First-principles data

crystal  space group  system  theory  result
Zr2Ti3NbN6  Pmm2, no. 25  -  PBEsol  N(E) within ~0.4 eV of E_F 0.411 states/eV per atom
Ni8In2Bi  P4/mmm, no. 123  substitutional Au on the Ni site (Au_Ni) (site 2 of 3), 1 out of 32  optPBE-vdW  N(E) within ~0.4 eV of E_F 0.963 states/eV per atom
Ti5Ga2N3  R-3m, no. 166  substitutional Sn on the Ti site (Sn_Ti) (site 3 of 3), dopant: Sn, 5%  r2SCAN  N(E) within ~0.4 eV of E_F 0.434 states/eV per atom
Mg4PdAg2Sn  R-3m, no. 166  neutral Sn antisite on the Mg site (Sn_Mg) (14-fold site), supercell of 32 atoms  PBEsol  N(E) within ~0.4 eV of E_F 0.297 states/eV per atom
Si3CGe2  Cm, no. 8  -  LDA  N(E) within ~0.4 eV of E_F 0.061 states/eV per atom
Ag2Mn2TiSe6  P-31m, no. 162  -  r2SCAN+rVV10  N(E) within ~0.4 eV of E_F 0.388 states/eV per atom; spin polarization P close to the Fermi level 87.68 %; largest atomic spin magnetic moment 4.006 μB
TaMoCo4Pt2  Amm2  -  PBEsol  N(E) within ~0.4 eV of E_F 0.862 states/eV per atom; spin polarization P close to the Fermi level -7.74 %; largest atomic spin magnetic moment 0.390 μB
Ni8AgCu4Sn3  Pmmm, no. 47  -  r2SCAN  N(E) within ~0.4 eV of E_F 0.453 states/eV per atom